Simulation summary

## interstitial H in non-crystalline Ga-Zn oxide of metal ratio Ga:Zn = 1:2, per-site values, averaged
HSE06 (relaxed in HSE06) + transition-state theory with r2SCAN prefactors results
remark: a learned potential made the glass; not checked against measurements; in r2SCAN it would probably ionise first at some sites; a larger cell would probably lower r2SCAN's barrier at some sites
log10(k/s⁻¹) for the lowest-barrier M–H → hydroxyl conversion at 100 °C, q = -1: -3.4
log10(k/s⁻¹) for the lowest-barrier M–H → hydroxyl conversion at 250 °C, q = -1: 1.3
log10(k/s⁻¹) for the lowest-barrier M–H → hydroxyl conversion at 400 °C, q = -1: 4.0

## O$_2$ on GaN(0001) with 75% of top Ga sites capped by OH and 25% by H$_2$O, molecular adsorption, coverage 0.95 nm⁻²
r2SCAN+rVV10 results
remark: not checked against measurements; the slab has an unscreened polarization field; the surface is metastable, as it has a lower form
electronic adsorption energy ΔE$_{ads}$, exothermic negative: -0.13 eV

## gas-phase ion-pair formation e⁻ + BMe(NMe2) → BMe⁺ + NMe2⁻ + e⁻
r2SCAN-D4//ωB97X-D3(BJ) results
remark: not checked against measurements
0 K thermochemical threshold energy: 12.28 eV

## dissociative electron attachment to gas-phase SiOF$_2$ yielding SiF$_2$⁻ + O
CCSD(T)//ωB97X-D3(BJ) results
remark: not checked against measurements
0 K thermochemical threshold energy: 4.98 eV

## reaction Si(GeH$_3$)(OH)$_2$-GeH$_3$ + HF + CH3COOH (aq, Si-Ge cleavage, SiGe cluster model), associative route in 1 M pre-associated etchant with 3 extra explicit solvent waters
ωB97M-V/C-PCM//B3LYP-D4 results
remark: this method missed its lab check; the change with temperature is unreliable; ωB97M-V's barriers for Ge and SiGe are far above those from measured etch rates
log10 of the pseudo-first-order Eyring rate constant per bond in s⁻¹ at 80 °C and 1 mol/L preassociated etchant: 2.2

## Si(nPr)(OMe)3 adsorbed on bare β-Mo2N(001), molecular adsorption, coverage 0.69 nm⁻²
r2SCAN+rVV10 results
remark: this method missed its lab check; the surface is metastable, as it has a lower form
electronic adsorption energy ΔE$_{ads}$, exothermic negative: -2.51 eV

## dissociative electron attachment to gas-phase Fe(CO)$_3$(N$_2$) producing Fe(CO)$_2$(N$_2$)⁻ and CO
r2SCAN-D4//ωB97X-D3(BJ) results
remark: not checked against measurements; the double hybrid and the other functionals disagree
0 K thermochemical threshold energy: -0.08 eV

## 4H-SiC in P63mc, interstitial Pt, net spin 0 μB at charge 0 and 1 μB at charge -1
HSE06 results
remark: from an extrapolated curve; such barriers missed their lab check, and real ones can be far lower
Marcus barrier height for electron trapping at the defect with charge 0: 0.05 eV
ΔE$_b$ for h⁺ capture (Marcus), initial charge state -1: 1.64 eV